compound, space group, system, method, remark, result
Lu-doped polar orthorhombic HfO2 (Pca2₁) with Lu on 6.25% of cation sites and charge-compensating vacancies on 1.56% of O sites, -, "(111)-oriented film, ε = -2% (biaxial), one Hf30Lu2O63 special quasirandom structure, monodomain, x1 along the long cell axis, x3 along P referenced to fluorite", r2SCAN+rVV10, not checked against measurements, elastic constant C44 94 GPa; elastic constant C55 97 GPa; elastic constant C66 136 GPa
amorphous InZnO_x (In/Zn = 5/1), -, "In atom (bonded to 5 O at 2.05 to 2.18 Å), melt-quench model no. 5, without defects", r2SCAN with semicore states, "such values missed their lab check, which had only other elements; a learned potential made the glass", quadrupole coupling C_Q of ¹¹⁵In 220 MHz
aqueous cleavage of the Si-N bond of SiCl(OH)2-NHSiH3 (a cluster model of nitride with leftover Cl) by F⁻ with NH4⁺, -, "with 3 extra water molecules treated explicitly, 1 mol L⁻¹ preassembled etchant, via an associative pathway", r2SCAN-D4/SMD//B3LYP-D4, this method missed its lab check; ωB97M-V's Si-N barriers are far below those from measured etch rates, "Gibbs energy barrier at 25 °C (largest rise from the reactants or any minimum reached first) 48.1 kJ/mol; log10 of the Eyring rate per bond in s⁻¹ (25 °C, 1 mol/L of preassociated etchant) 4.4"
Cu(111)/bcc Ta(110) CSL heterointerface containing Ar, -, "one solute per 0.78 nm² of interface, lattice-matched at 14:10 surface cells with a 10.2° twist, mismatch strain of 3.1% and -2.7% taken up by Ta", DFT (PBEsol), "the same calculation in r2SCAN missed its lab check; an idealized interface, with no sites tried inside the Ta; the conductor would break within itself first", Rice-Wang change in the work of separation per solute atom (negative if embrittling) (solute on the Ta fracture surface) -5.31 eV
"(Ca, Si) co-doped layered hexagonal GaN with 8.33% Ca and 8.33% Si on the cation sites, layers held flat", -, "on a wurtzite-phase (0001) template at -2% epitaxial strain, single quasirandom Ga40Ca4Si4N48 supercell", r2SCAN meta-GGA, not checked against measurements, lattice constant a 3.144 Å; lattice constant c 5.583 Å
free pair of neutral lanthanum and rhenium atoms, -, "different orbitals for different spins, lowest state found", scalar-relativistic r2SCAN, -, expectation value of S² (0.9 Å apart) 2.00; expectation value of S² (1 Å apart) 0.14; expectation value of S² (1.1 Å apart) 0.00; expectation value of S² (1.2 Å apart) 0.00; expectation value of S² (1.3 Å apart) 0.00; expectation value of S² (1.4 Å apart) 0.00
alpha-MoB, -, "monocrystalline with (001) top facet, current flow in the plane of that facet and normal to [100], zero surface specularity", r2SCAN + a Boltzmann size-effect model, not checked against measurements; its bulk resistivity comes from a calculation that missed its lab check, square-wire resistivity at 295 K (5 nm wide) 30.1 μΩ cm; square-wire resistivity at 295 K (10 nm wide) 20.9 μΩ cm; square-wire resistivity at 295 K (20 nm wide) 16.2 μΩ cm
"H2O/CoAl(110) adsorption system (Al/Co-terminated, 6.6 AlCl/nm² preadsorbed)", -, in-plane cell area 0.91 nm², rev-vdW-DF2, this method missed its lab check on clean surfaces; an adsorbed state may be short-lived, adsorption energy (negative if bound) -0.35 eV; change in adsorption energy from the clean surface (positive if weaker) 0.10 eV
α-Al2O3, -, "zinc dopant on an aluminum site adjacent to a magnesium dopant on an aluminum site (Zn_Al–Mg_Al), most stable geometry for each charge state", HSE06 hybrid DFT, the supercell may bias an open shell's anisotropy; not checked against measurements, "lowest principal value of the elastic dipole (positive if it expands the crystal) (charge -1, Fermi level at the valence band top) 7.0 eV; middle principal value of the elastic dipole (positive if it expands the crystal) (charge -1, Fermi level at the valence band top) 17.6 eV; highest principal value of the elastic dipole (positive if it expands the crystal) (charge -1, Fermi level at the valence band top) 20.1 eV"
(101) surface of α-cristobalite SiO2 with 4.9 Q³ silanols/nm², -, "band of the O-C stretch of CH3 bonded to O (2 modes per cell) at the reacting site after the step O-H* + Si(nPr)(OMe)3 → O-Si(nPr)(OMe)2* + MeOH, in-plane cell area of 1.6 nm²", r2SCAN+rVV10, such values missed their lab check in r2SCAN+rVV10; the product may have lower forms, harmonic wavenumber of the band's lowest mode 1086 cm-1; harmonic wavenumber of the band's highest mode 1097 cm-1
pristine (001) facet of monoclinic-phase WO3, -, "ordered monolayer of the thiol C11H25NS (R-SH → RS* + H*, R = 11-aminoundecyl, H* on a surface anion), 2-molecule cell, 3.69 molecules/nm²", rev-vdW-DF2, "this kind of calculation missed its lab check; protons moved, so the layer isn't quite the equation's product", "monolayer thickness (from the uncoated surface's top atom to the molecules', not counting H) 10.5 Å"
amorphous In-Ga-Zn-O (In:Ga:Zn = 1:3:6), -, "Zn atom (bonded to 4 O; 3.09 Å from the defect) at an O vacancy (charge +2; the missing O was bonded to 2 Ga and 1 Zn; nearest metals Ga at 2.0 Å, Zn at 2.5 Å, Zn at 3.1 Å, Ga at 3.2 Å and Zn at 3.4 Å)", r2SCAN meta-GGA, "not checked against measurements; a learned potential made the glass; includes a lasting rearrangement of the glass; without the cell's charged background, about 0.2 eV higher per unit of positive charge; with the core hole its sign may differ", initial-state Zn 1s binding-energy shift (relative to its element's mean in the defect-free film) -0.03 eV; initial-state Zn 1s binding-energy shift (relative to the same atom without the defect) 0.02 eV
"Si_C near the interface of SiO2 on polar 4H-SiC faces, structure model 3", -, "5.8 Å into the 4H-SiC from interface 2, the C face, (000-1), of 4H-SiC against SiO2, at a site bonded to 4 Si, Fermi level at the VBM of 4H-SiC, against Si and graphite", HSE06 hybrid DFT, one site in one model; not checked against measurements, formation energy (charge +2) 4.35 eV; formation energy (charge +1) 4.11 eV; formation energy (charge 0) 4.44 eV
zinc segregated at the Cu(111)∥Ti(0001) coincidence interface, -, "one solute per 0.66 nm² of interface, lattice-matched at 4:3 surface cells with a 30° twist, mismatch strain of -0.6% and -0.6% taken up by Ti", RPBE, "the same calculation in r2SCAN missed its lab check; an idealized interface, with no sites tried inside the Ti; the conductor would break within itself first", Rice-Wang change in the work of separation per solute atom (negative if embrittling) (solute on the Ti fracture surface) -0.02 eV
amorphous InGaZnO4 (cooled at 3 K/ps), -, "Ga atom (bonded to 5 O at 1.85 to 2.03 Å) (the higher in coupling of 2 such), defect-free, quenched sample 6", r2SCAN with semicore states, "such values missed their lab check; a learned potential made the glass; the sign means little, as η is near 1", quadrupole coupling C_Q of ⁷¹Ga -17.3 MHz
AlP (F-43m) with Te replacing 1.56% of the P atoms (3.8×10²⁰ cm⁻³), -, "neutral dopants arranged periodically, fixed undoped r2SCAN cell, without spin-orbit interaction", r2SCAN meta-GGA, the same calculation in HSE06 missed its lab check, calculated change in the band gap on doping (between the host-like band edges) -0.015 eV
ZrSiO4, I41/amd, "hydrogen interstitial (H_i), charge 0, spin 1/2, about C1 symmetry, nucleus: Si with 4 O at 1.60 to 1.69 Å, 3.87 Å from the atom with the most spin", DD-PBE0 on HSE06 geometries, this charge is never the stable one; the isotropic part lacks core polarization, isotropic ²⁹Si hyperfine coupling a -6.63 MHz; axial ²⁹Si hyperfine coupling b (A∥ = a + 2b) -0.51 MHz
germanium vacancy (V_Ge) near the interface of SiO2 with (110)-oriented Si0.75Ge0.25 biaxially strained to match silicon, -, "Si0.75Ge0.25 side of interface 1, depth 2.8 Å, 4 Si first neighbours", r2SCAN meta-GGA, one site in one model; one charge is only metastable; a nearby site is lower; a lower state of another sort isn't counted; includes a wider rearrangement of the stack; not converged with the cell's size; the same calculation in HSE06 missed its lab check, transition level above valence band of Si0.75Ge0.25 (+1/0) -0.55 eV
Al-for-Si substitution at the CSL interface of tetragonal WSi2(110) and WC-type TaN(0001) (Ta-terminated), -, "interfacial solute density of one atom per 0.71 nm², 4:9 surface cells in coincidence at 0.2°, TaN side strained by 3.1% and 2.3%", DFT (PBEsol), "not checked against measurements; an idealized interface, with no sites tried inside the TaN", segregation energy from a substitutional site in bulk WSi2 (negative if bound) (most stable site) -0.17 eV
elementary step *HCOOH → *CHOH + *O on Ru(0001) in the presence of 1.9 adsorbed MeCp per nm², -, in-plane cell area 1.59 nm², harmonic transition-state theory on rev-vdW-DF2, this method missed its lab check on clean surfaces' barriers; any barrier to entering the layer is left out, "log10 of the reaction probability per collision from the gas (300 °C, if the layer doesn't block it) -3.7"
clean Cu(111) surface, -, "surface Cu atom (bonded to 9 Cu, and to C of the adsorbate; level with the adsorbate-free surface's top heavy atom; one of 3 alike) beside the adsorbed product of the step NMe2* → NMe* + CH3* (earlier: NMe2 is adsorbed alone), surface coverage 1.14 nm⁻²", RPBE ΔSCF on r2SCAN+rVV10 geometries, "its lab check passed, but had no case like this; the product may have lower forms", "core-level Cu 2p3/2 binding energy (from the Fermi level, calibrated to one measured line) 932.65 eV; core-level Cu 2p3/2 binding-energy shift (relative to the substrate's own line) -0.16 eV"
O vacancy near the interface of m-HfO2(001) on a-SiO2, -, "within monoclinic HfO2, 0.8 Å away from interface no. 2", TASK, one site in one model; the defect moves or rebonds away from this site; the same calculation in HSE06 missed its lab check, transition level above valence band of monoclinic HfO2 (+2/0) 4.10 eV
monoclinic Ga2O3, -, "arsenic dopant on a gallium site (As_Ga), charge +1, spin 1/2, on the Ga site with 4 O at a mean 1.84 Å, about Cs symmetry, nucleus: O with 1 As at 1.80 Å and 2 Ga at 1.96 Å, 1.8 Å from the atom with the most spin", HSE06 hybrid DFT, "this charge is never the stable one; the sign means little, as η is near 1", quadrupole coupling eQVzz/h of ¹⁷O 6.16 MHz; field-gradient asymmetry η 0.95
amorphous GaZnO_x (Ga/Zn = 2/1), -, "Ga atom (bonded to 4 O; 3.78 Å from the defect) at an O vacancy (charge +2; the missing O was bonded to 3 Ga; nearest metals Ga at 2.0 Å, Ga at 2.5 Å, Ga at 3.1 Å, Ga at 3.5 Å and Ga at 3.5 Å)", LAK on r2SCAN geometries, such values missed their lab check; a learned potential made the glass, quadrupole coupling C_Q of ⁷¹Ga 17.6 MHz
amorphous In-Zn oxide (In:Zn = 1:2), -, "O atom (neighbours Zn at 1.94 Å (which has 4 O), Zn at 1.95 Å (4 O), Zn at 2.06 Å (4 O), In at 2.07 Å (5 O)), defect-free, quenched sample 6, 1 eV broadening, energy scale calibrated to ZnO's measured peak", LAK with a full core hole on r2SCAN geometries, not checked against measurements; a learned potential made the glass, peak cross-section of the O K-edge absorption (1st of 3 peaks) 0.82 Mb; peak cross-section of the O K-edge absorption (2nd of 3 peaks) 1.00 Mb; peak cross-section of the O K-edge absorption (3rd of 3 peaks) 0.46 Mb
monoclinic HfO2, -, "sulfur dopant on an oxygen site adjacent to a niobium dopant on a hafnium site (S_O–Nb_Hf), charge -1, spin 1, on the O site with 3 Hf at a mean 2.08 Å, about C1 symmetry, nucleus: Nb with 6 O at 2.16 to 2.25 Å and 1 S at 2.34 Å, part of the defect and with the most spin", PBEsol on HSE06 geometries, "transition-metal guests' couplings missed their lab check; much of the isotropic part may be the PAW potential's error; the PAW potential put a test molecule's isotropic part far off; the orbital term is left out, and may be large", isotropic ⁹³Nb hyperfine coupling a -122 MHz
*Si2H6 → *SiH3SiH2 + *H on Mo(321) predosed with iodine to 6.3 atoms nm⁻², -, in-plane cell area 1.11 nm², harmonic transition-state theory on RPBE//rev-vdW-DF2, "the layer rearranges into a higher form than its reference, and a lower one may exist; the saddle is mainly another motion than the bond's breaking", "log10 of the reaction probability per collision from the gas (300 °C, if the layer doesn't block it) -5.6"
bare Ta(110) surface, -, "ordered monolayer of the phosphonic acid C7H9O3P (R-PO(OH)2 → RPO3H* + ½ H2, R = benzyl), 2-molecule cell, 5.21 molecules/nm²", optB88-vdW on rev-vdW-DF2 geometries, this kind of calculation missed its lab check; such changes were mostly too negative; noisy by about 0.05 eV, change in work function on coating -2.52 eV
Mo vacancy near the interface of a-HfO2 on single-layer MoS2, -, "monolayer MoS2 side of interface 2, 3.1 Å in, site with 6 S neighbours", HISS, one site in one model; the carrier is trapped on other atoms nearby; not converged with the cell's size; a broken-symmetry spin state; the same calculation in HSE06 missed its lab check, effective correlation energy U (charge +2) 0.02 eV; effective correlation energy U (charge +1) 0.62 eV
monoclinic ZrO2, -, "niobium dopant on a zirconium site (Nb_Zr), charge -1, spin 1, about C1 symmetry, nucleus: Zr with 7 O at 2.05 to 2.29 Å, 3.43 Å from the atom with the most spin", r2SCAN on HSE06 geometries, hardly checked against measurements for such a metal; the isotropic part lacks core polarization; in a test radical the isotropic part was over 25% off the all-electron value, axial ⁹¹Zr hyperfine coupling b (A∥ = a + 2b) 0.14 MHz
CH3CH2CH/Rh(100) adsorption system, -, -, optB88-vdW//rev-vdW-DF2, the same calculation in rev-vdW-DF2 missed its lab check, formation energy (against CH4(g) and H2(g)) 1.62 eV
amorphous InZnO_x (In/Zn = 2/1), -, "O atom (bonded to 2 In and 2 Zn; 4.00 Å from the defect) at interstitial H (charge -1; as a hydroxyl; nearest metals In at 2.6 Å, In at 2.8 Å, In at 2.8 Å, In at 2.8 Å and In at 3.2 Å)", r2SCAN meta-GGA, "not checked against measurements; a learned potential made the glass; it may ionize in a larger cell; metals trap two of the electrons, and in HSE06 such forms are almost never as stable as charge +1; includes a lasting rearrangement of the glass; without the cell's charged background, about 0.2 eV higher per unit of positive charge; with the core hole its sign may differ", initial-state O 1s binding-energy shift (relative to its element's mean in the defect-free film) 0.18 eV; initial-state O 1s binding-energy shift (relative to the same atom without the defect) 0.02 eV